Crystal	Space group	Functional	Result
monoclinic KTl3Br6	P21/c, monoclinic	r²SCAN+rVV10	electrons per atom (filled shells, K 3p) 6.0; band centre from the valence band top (filled shells, K 3p) -12.31 eV; electrons per atom (filled shells, Tl 6s) 1.7; band centre from the valence band top (filled shells, Tl 6s) -3.79 eV; electrons per atom (filled shells, Tl 6p) 1.0; electrons per atom (filled shells, Br 4p) 5.4
hexagonal Ca3CuAl3Si2	P-62m, hexagonal	r2SCAN meta-GGA	electrons per atom (filled shells, Cu 3d) 9.7; band centre from the Fermi level (filled shells, Cu 3d) -3.51 eV; electrons per atom (filled shells, Al 3p) 2.5; band centre from the Fermi level (filled shells, Al 3p) -3.14 eV; electrons per atom (filled shells, Si 3p) 3.6; band centre from the Fermi level (filled shells, Si 3p) -2.40 eV
TaRuPt2	I4/mmm	r2SCAN meta-GGA	formation energy -0.57 eV per atom
orthorhombic MnRhPt2	Cmmm, orthorhombic	r2SCAN meta-GGA	volume 14.6 Å³ per atom